crystal; case; theory; remark; C_Q(¹¹⁵In) [MHz]
amorphous InGaZnO4 (cooled at 270 K/ps); In atom (bonded to 5 O at 2.00 to 2.35 Å), defect-free, quenched sample 3; HSE06 on r²SCAN geometries; "such values missed their lab check, which had only other elements; a learned potential made the glass; the sign means little, as η is near 1"; 307